O3-lithium cobalt oxide by PBE0 (remark: the highest of several in any direction) => zone-centre longitudinal optic mode frequency 740 1/cm
inverse spinel magnesium ferrite in Imma by r2SCAN+U (remark: the highest of several in any direction; with HSE06's ε∞) => zone-centre longitudinal optic mode frequency 733 1/cm